Simulation summary

Crystal & Space group & Functional & Computed excess of the optical onset over the energy gap [eV] & Photon energy at which the direct absorption coefficient reaches 10 μm⁻¹ [eV] & Direct absorption coefficient at 589 nm [per μm] & Ideal solar cell efficiency for a 0.5 μm thick absorber with direct absorption only [%] \\
\hline
Ga4V2O9 & P-3c1 & r2SCAN+U shifted to the HSE06 gap & 0.35 & 5.08 & 0.00 & 3.1 \\